Computed values

Within rev-vdW-DF2 with HSE06 band edges, interstitial Ni in ceria (CeO2) (Fm-3m) (with the pure elements as reservoirs) (remark: a lower state may be missing; not checked against measurements) is found to have a formation energy (EF = Eg/2) of 1.81 eV and a stable charge state q at midgap EF of 1 e.
Within r2SCAN with HSE06 band edges, Co on Ga's site in Ga7AlAs8 (F-43m) (an ordered alloy, on the 4a site with 4 As neighbours at a mean 2.46 Å, with the pure elements as reservoirs) (remark: not checked against measurements) is found to have a formation energy (EF = Eg/2) of 1.29 eV and a stable charge state q at midgap EF of -1 e.
Potassium at the antimony position (K(Sb)) in orthorhombic Sb₂Se₃ (Wyckoff position 4c, 6-fold coordinated by Se, mean distance 2.95 Å, elemental reservoirs) was studied in r2SCAN+rVV10 with HSE06 band edges (remark: not checked against measurements), where its formation energy (EF = Eg/2) equals -1.58 eV and its stable charge state q at midgap EF equals -2 e.
Br on Sb's site in Al4Sb3As (P-43m) (an ordered alloy, with the pure elements as reservoirs) was studied in r2SCAN+rVV10 with HSE06 band edges (remark: not checked against measurements), where its formation energy (EF = Eg/2) equals 0.86 eV and its stable charge state q at midgap EF equals 2 e.
Within rev-vdW-DF2 with HSE06 band edges, indium at the gallium position (In(Ga)) in cubic AlGa₃P₄ (#215) (ordered alloy, chemical potentials referenced to the elemental phases) (remark: not checked against measurements) is found to have a formation energy (EF = Eg/2) of 0.65 eV and a stable charge state q at midgap EF of 0.00 e.
Within rev-vdW-DF2 with HSE06 band edges, ruthenium at the magnesium position (Ru(Mg)) in cubic CdMg₃Te₄ (#215) (ordered alloy, chemical potentials referenced to the elemental phases) (remark: not checked against measurements) is found to have a formation energy (EF = Eg/2) of 4.53 eV and a stable charge state q at midgap EF of 1 e.
Within r2SCAN+rVV10 with HSE06 band edges, iridium at the gallium position (Ir(Ga)) in tetragonal AlGaSb₂ (#115) (ordered alloy, chemical potentials referenced to the elemental phases) (remark: a lower state may be missing; not checked against measurements) is found to have a formation energy (EF = Eg/2) of 2.28 eV and a stable charge state q at midgap EF of 0.00 e.
Within r2SCAN with HSE06 band edges + a polaron self-interaction correction, copper at the indium position (Cu(In)) in tetragonal AlInP₂ (#115) (atoms exchanged with reservoirs of the pure elements) (remark: not checked against measurements) is found to have a formation energy (EF = Eg/2) of 1.63 eV and a stable charge state q at midgap EF of -1 e.
Interstitial As in rhombohedral Bi2Se3 (R-3m) (with the pure elements as reservoirs) was studied in r2SCAN+rVV10 with HSE06 band edges (remark: a lower state may be missing; not checked against measurements), where its formation energy (EF = Eg/2) equals 1.28 eV and its stable charge state q at midgap EF equals 3 e.
A cobalt interstitial (Coᵢ) in monoclinic Al₇BN₈ (#8) (ordered alloy, chemical potentials referenced to the elemental phases) was studied in HSE06 (remark: a lower state may be missing; a hybrid suits this metal reservoir poorly; not checked against measurements), where its formation energy (EF = Eg/2) equals 2.32 eV, its stable charge state q at midgap EF equals 1 e, its formation energy (charge +3, Fermi level at VBM) equals -1.27 eV, its formation energy (charge +2, Fermi level at VBM) equals -1.01 eV, its formation energy (charge +1, Fermi level at VBM) equals -0.20 eV and its formation energy (charge 0, Fermi level at VBM) equals 2.49 eV.
A titanium interstitial (Tiᵢ) in cubic Al₃InAs₄ (#215) (ordered alloy, chemical potentials referenced to the elemental phases) was studied in rev-vdW-DF2 with HSE06 band edges (remark: a lower state may be missing; not checked against measurements), where its formation energy (EF = Eg/2) equals 1.75 eV and its stable charge state q at midgap EF equals 1 e.
Fluorine at the oxygen position (F(O)) in alpha-quartz GeO₂ (#152) (atoms exchanged with reservoirs of the pure elements) was studied in HSE06 (remark: not checked against measurements), where its formation energy (EF = Eg/2) equals -0.52 eV.
Rhodium at the titanium position (Rh(Ti)) in tetragonal TiPbO₃ (#99) (atoms exchanged with reservoirs of the pure elements) was studied in rev-vdW-DF2 with HSE06 band edges (remark: not checked against measurements), where its formation energy (EF = Eg/2) equals 7.66 eV and its stable charge state q at midgap EF equals -1 e.
Within rev-vdW-DF2 with HSE06 band edges, vanadium at the yttrium position in rhombohedral YOF (#166) (atoms exchanged with reservoirs of the pure elements) (remark: not checked against measurements) is found to have a formation energy (EF = Eg/2) of 4.89 eV and a stable charge state q at midgap EF of 1 e.
Within rev-vdW-DF2 with HSE06 band edges, vanadium at the aluminum position in rhombohedral AlLaO₃ (atoms exchanged with reservoirs of the pure elements) (remark: not checked against measurements) is found to have a formation energy (EF = Eg/2) of 1.83 eV and a stable charge state q at midgap EF of 1 e.
Bismuth at the lithium position (Bi(Li)) in trigonal NbLiO₃ (atoms exchanged with reservoirs of the pure elements) was studied in r2SCAN with HSE06 band edges (remark: not checked against measurements), where its formation energy (EF = Eg/2) equals 2.37 eV and its stable charge state q at midgap EF equals 2 e.
Li on Ga's site in luzonite Ga3AlAs4 (P-43m) (an ordered alloy, with the pure elements as reservoirs) was studied in r2SCAN with HSE06 band edges (remark: not checked against measurements), where its formation energy (EF = Eg/2) equals 0.69 eV and its stable charge state q at midgap EF equals -2 e.
Gallium at the indium position (Ga(In)) in cubic Al₃InP₄ (#215) (ordered alloy, chemical potentials referenced to the elemental phases) was studied in HSE06 (remark: not checked against measurements), where its formation energy (EF = Eg/2) equals -0.42 eV, its stable charge state q at midgap EF equals 0.00 e and its formation energy (charge 0, Fermi level at VBM) equals -0.42 eV.
An argon interstitial (Arᵢ) in zinc-blende AlP (#216) (atoms exchanged with reservoirs of the pure elements) was studied in rev-vdW-DF2 with HSE06 band edges (remark: a lower state may be missing; not checked against measurements), where its formation energy (EF = Eg/2) equals 5.05 eV and its stable charge state q at midgap EF equals 0.00 e.
Within r2SCAN with HSE06 band edges, Ru on Mg's site in MgZn7Se8 (F-43m) (an ordered alloy, with the pure elements as reservoirs) (remark: not checked against measurements) is found to have a formation energy (EF = Eg/2) of 4.47 eV and a stable charge state q at midgap EF of 0.00 e.
Oxygen at the tellurium position (O(Te)) in rhombohedral Bi₂Te₃ (#166) (at the 6c position surrounded by 3 Bi and 2 Te atoms at 3.36 Å on average, taking μ from the elemental phases) was studied in HSE06 (remark: not checked against measurements), where its formation energy (EF = Eg/2) equals -0.31 eV, its stable charge state q at midgap EF equals 0.00 e, its formation energy (charge +2, Fermi level at VBM) equals -0.31 eV and its formation energy (charge 0, Fermi level at VBM) equals -0.31 eV.
Within rev-vdW-DF2 with HSE06 band edges, interstitial K in BN (F-43m) (with the pure elements as reservoirs) (remark: a lower state may be missing; not converged with the cell's size; not checked against measurements) is found to have a formation energy (EF = Eg/2) of 22.30 eV and a stable charge state q at midgap EF of 1 e.
Within r2SCAN+rVV10 with HSE06 band edges, vanadium (V, which isn't a vacancy) on Zn's site in ZnTe (F-43m) (with the pure elements as reservoirs) (remark: not checked against measurements) is found to have a formation energy (EF = Eg/2) of 0.95 eV and a stable charge state q at midgap EF of 0.00 e.
Calcium at the titanium position (Ca(Ti)) in cubic TiSrO₃ (atoms exchanged with reservoirs of the pure elements) was studied in rev-vdW-DF2 with HSE06 band edges (remark: not checked against measurements), where its formation energy (EF = Eg/2) equals 4.40 eV and its stable charge state q at midgap EF equals -2 e.
Within rev-vdW-DF2 with HSE06 band edges, oxygen at the tellurium position (O(Te)) in monoclinic BiSbTe₃ (#10) (ordered alloy, site 2n, 1 × Sb + 2 × Bi at ⟨d⟩ = 3.04 Å, μi = μi(elemental) for every species) (remark: an unsure finite-size correction; a lower state may be missing; not checked against measurements) is found to have a formation energy (EF = Eg/2) of -0.84 eV and a stable charge state q at midgap EF of 0.00 e.
Within HSE06, a lithium interstitial (Liᵢ) in rhombohedral Bi₃SbTe₆ (#166) (ordered alloy, chemical potentials referenced to the elemental phases) (remark: a lower state may be missing; not checked against measurements) is found to have a formation energy (EF = Eg/2) of -1.35 eV, a stable charge state q at midgap EF of 1 e and a formation energy (charge +1, Fermi level at VBM) of -1.71 eV.
Bromine at the selenium position (Br(Se)) in rock-salt PbSe (atoms exchanged with reservoirs of the pure elements) was studied in HSE06 (remark: not checked against measurements), where its formation energy (EF = Eg/2) equals -0.38 eV, its stable charge state q at midgap EF equals 1 e and its formation energy (charge +1, Fermi level at VBM) equals -0.74 eV.
Arsenic at the selenium position (As(Se)) in cubic Zn₃MgSe₄ (#215) (ordered alloy, chemical potentials referenced to the elemental phases) was studied in r2SCAN with HSE06 band edges (remark: not checked against measurements), where its formation energy (EF = Eg/2) equals 2.10 eV and its stable charge state q at midgap EF equals -1 e.
Within rev-vdW-DF2 with HSE06 band edges, a gold interstitial (Auᵢ) in triclinic Ge₄Se₃S (#2) (ordered alloy, chemical potentials referenced to the elemental phases) (remark: a lower state may be missing; not checked against measurements) is found to have a formation energy (EF = Eg/2) of 1.45 eV and a stable charge state q at midgap EF of 1 e.
Magnesium at the zinc position (Mg(Zn)) in cubic Zn₄SeS₃ (#215) (ordered alloy, chemical potentials referenced to the elemental phases) was studied in HSE06 (remark: not checked against measurements), where its formation energy (EF = Eg/2) equals -1.02 eV, its stable charge state q at midgap EF equals 0.00 e and its formation energy (charge 0, Fermi level at VBM) equals -1.02 eV.
Within HSE06, a cobalt interstitial (Coᵢ) in ZrHfO₄ (#65) (atoms exchanged with reservoirs of the pure elements) (remark: a lower state may be missing; a hybrid suits this metal reservoir poorly; not checked against measurements) is found to have a formation energy (EF = Eg/2) of 0.36 eV, a stable charge state q at midgap EF of 2 e, a formation energy (charge +4, Fermi level at VBM) of -6.76 eV, a formation energy (charge +3, Fermi level at VBM) of -6.48 eV, a formation energy (charge +2, Fermi level at VBM) of -5.00 eV and a formation energy (charge +1, Fermi level at VBM) of -1.77 eV.
Chlorine at the oxygen position (Cl(O)) in cubic La₂O₃ (atoms exchanged with reservoirs of the pure elements) was studied in HSE06 (remark: not checked against measurements), where its formation energy (EF = Eg/2) equals 1.53 eV, its stable charge state q at midgap EF equals 1 e and its formation energy (charge +1, Fermi level at VBM) equals -0.94 eV.